DFT-r2SCAN run on a-InGaZnO₄ model prepared by cooling at 270 K/ps, O atom (bonded to 1 In and 2 Ga; 3.31 Å from the defect) at interstitial H (charge -1; as a hydroxyl; nearest metals Ga at 2.3 Å, Ga at 2.6 Å, In at 2.9 Å, Ga at 2.9 Å and Zn at 3.0 Å) (remark: such values missed their lab check; a learned potential made the glass; metals trap two of the electrons, and in HSE06 such forms are almost never as stable as charge +1; includes a lasting rearrangement of the glass) finished: ¹⁷O NMR quadrupolar coupling parameter C_Q = 5.74 MHz, EFG asymmetry parameter η = 0.26